First-principles data

Ag₆GeO₄(SeO₄) [I4₁/amd] | hybrid DFT (HSE06) | calculated E_gap: 0.7 eV